Computed values

Within MACE-MPA-0 (machine-learned potential), TiCu$_3$ [Fm-3m] is found to have a formation energy from the elements of -0.07 eV/atom.
Within r2SCAN meta-GGA, MgPbAsP [I2$_1$2$_1$2$_1$] is found to have a formation energy from the elements of -0.25 eV/atom.
Y$_2$CoGe$_3$ [Cm] was studied in HSE06 hybrid DFT, where its formation energy from the elements equals -0.59 eV/atom.
Within DFT-LDA, 2H delafossite AgAlO$_2$ (remark: doubtful: it includes the strain energy of another functional's geometry) is found to have a formation energy from the elements of -2.25 eV/atom.
Al$_4$GeO$_8$ [C2/m] was studied in DFT-LDA (remark: doubtful: it includes the strain energy of another functional's geometry), where its formation energy from the elements equals -3.05 eV/atom.
MoCuAl4 [R-3m] was studied in PET-MAD-S 1.6 (machine-learned potential), where its formation energy from the elements equals 0.07 eV/atom.
Within GGA-PBEsol, Cs$_2$SnTeO$_6$ [R3] is found to have a formation energy from the elements of -1.53 eV/atom.
Zr2V3Ir [R-3m] was studied in optB88-vdW (remark: doubtful: it includes the strain energy of another functional's geometry), where its formation energy from the elements equals -0.45 eV/atom.
Within GGA-PBEsol, PtGaAl$_2$ [Cmcm] is found to have a formation energy from the elements of -0.56 eV/atom.
Within r2SCAN meta-GGA, V$_2$SiMoC$_4$ [P3m1] is found to have a formation energy from the elements of 0.07 eV/atom.
ScNi4Cd [F-43m] was studied in HSE06 hybrid DFT, where its formation energy from the elements equals -0.30 eV/atom.
Within HSE06 hybrid DFT, Sr$_2$CuGa$_3$ [Pmm2] (remark: doubtful: it includes the strain energy of another functional's geometry) is found to have a formation energy from the elements of -0.38 eV/atom.
Within BLYP, Rb$_2$PdAuF$_6$ [Fm-3m] (remark: doubtful: it includes the strain energy of another functional's geometry) is found to have a formation energy from the elements of -2.05 eV/atom.
Within SCAN, LaGaSi2 [P-3m1] (remark: doubtful: it includes the strain energy of another functional's geometry) is found to have a formation energy from the elements of -0.47 eV/atom.
Within HSE06 hybrid DFT, Cu$_4$TaNb$_3$O$_{12}$ [C2] is found to have a formation energy from the elements of -2.10 eV/atom.
InHBr [Immm] was studied in GGA-PBEsol, where its formation energy from the elements equals -0.44 eV/atom.
Within GGA-PBEsol, MoTi3Si4 [Pmm2] is found to have a formation energy from the elements of -0.51 eV/atom.
Within revTPSS, ordered Hf$_{0.5}$Zr$_{0.5}$Zn [Fm-3m] is found to have a formation energy from the elements of -0.27 eV/atom.
Sr$_2$CaAu [Amm2] was studied in GGA-PBEsol, where its formation energy from the elements equals -0.35 eV/atom.
LaAgZnAs$_2$ [P3m1] was studied in r2SCAN meta-GGA, where its formation energy from the elements equals -0.82 eV/atom.
Within optB88-vdW, AgGaSTe [I212121] is found to have a formation energy from the elements of -0.40 eV/atom.
HfTaW$_2$C$_4$ [Cmmm] was studied in r2SCAN meta-GGA, where its formation energy from the elements equals -0.37 eV/atom.
Sr$_2$CaInN [P4/mmm] was studied in MS-PBEl, where its formation energy from the elements equals -0.47 eV/atom.
Pb$_3$As$_4$ [P-43m] was studied in TPSS, where its formation energy from the elements equals 0.24 eV/atom.
Cd$_2$Pb$_2$SeTe$_3$ [P3m1] was studied in GGA-PBEsol, where its formation energy from the elements equals -0.28 eV/atom.
Ta4Rh [I4/m] was studied in SevenNet-l3i5 (machine-learned potential) (remark: doubtful: it relaxed to a cell whose proportions differ from the given one's by over 8%), where its formation energy from the elements equals -0.22 eV/atom.
Within r2SCAN+rVV10, Cr6AlSi [P4/mmm] (remark: doubtful) is found to have a formation energy from the elements of -0.10 eV/atom.
Within r2SCAN meta-GGA, BeCd$_3$S$_4$ [P-43m] is found to have a formation energy from the elements of -0.88 eV/atom.
MoPt$_2$Se$_4$Te$_2$ [P-3m1] was studied in r2SCAN+rVV10, where its formation energy from the elements equals -0.41 eV/atom.
Within optB86b-vdW, LaYSbTe [R3m] is found to have a formation energy from the elements of -1.42 eV/atom.
AlPOTe$_3$ [P1] was studied in DFT-LDA (remark: doubtful: it includes the strain energy of another functional's geometry), where its formation energy from the elements equals -0.59 eV/atom.
Within r2SCAN+D3(BJ)-ATM, Rb$_3$TaSe$_2$Po$_2$ [Fmm2] is found to have a formation energy from the elements of -1.03 eV/atom.